DFT results

| compound | symmetry | theory | Re-site bond length averaged over the 8 nearest neighbours [Å] |
|---|---|---|---|
| monoclinic Re3 S1 Te7 W1 | #6 | r²SCAN+rVV10 | 2.738 |
| W3ReS4Te4 | Pm | r²SCAN+D3(BJ) | 2.616 |